r²SCAN run on O5Pt2W in C2/m, #12 finished: density = 10.44 g cm⁻³, energy above the convex hull of competing phases = 207 meV per atom, energy of cohesion = 5.39 eV atom⁻¹, D(EF) = 0.19 per eV per atom
PBEsol run on CaCo2MgN2 in P-4m2, #115 finished: density = 4.52 g cm⁻³, energy above the convex hull of competing phases = 42 meV per atom, D(EF) = 0.49 per eV per atom
r²SCAN run on nickel monoboride in P63/mmc, #194 finished: density = 6.82 g cm⁻³, energy of cohesion = 5.44 eV atom⁻¹, D(EF) = 0.75 per eV per atom; vs experiment: NiB (orthorhombic, Cmcm): density 7.17 g/cm³ (theoretical density)
r2SCAN+rVV10 run on PO2 in R3m finished: density = 2.46 g cm⁻³, energy of cohesion = 5.01 eV atom⁻¹; vs experiment: PO2 (orthorhombic): density 2.539 g/cm³ (293 K)
r²SCAN run on LaSiSr2 in P21/c, #14 finished: density = 3.46 g cm⁻³, energy above the convex hull of competing phases = 30 meV per atom, energy of cohesion = 3.44 eV atom⁻¹, D(EF) = 0.60 per eV per atom
r2SCAN+U run on TiNb2O5 in P63/mmc finished: density = 5.48 g cm⁻³, energy above the convex hull of competing phases = 312 meV per atom, D(EF) = 0.25 per eV per atom
r²SCAN run on Mn3S4Zn in Pmn21, #31 finished: density = 3.54 g cm⁻³, energy above the convex hull of competing phases = 14 meV per atom, energy of cohesion = 3.94 eV atom⁻¹
r2SCAN+rVV10 run on S5Sb2Si in I4mm, #107 finished: density = 3.54 g cm⁻³, energy above the convex hull of competing phases = 218 meV per atom, energy of cohesion = 3.49 eV atom⁻¹
r²SCAN run on AuCd2CuS4 in Cmmm, #65 finished: density = 6.60 g cm⁻³, energy of cohesion = 3.07 eV atom⁻¹, D(EF) = 0.046 per eV per atom
r²SCAN run on Y2MnNi in I41md finished: density = 5.41 g cm⁻³, energy above the convex hull of competing phases = 66 meV per atom, energy of cohesion = 4.19 eV atom⁻¹, D(EF) = 0.88 per eV per atom
r2SCAN+rVV10 run on NOPTh2 in P3m1, #156 finished: density = 9.09 g cm⁻³, energy of cohesion = 7.38 eV atom⁻¹
r²SCAN run on B4MnNb2SiV5 in I4cm, #108 finished: density = 6.48 g cm⁻³, energy of cohesion = 5.99 eV atom⁻¹, D(EF) = 0.317 per eV per atom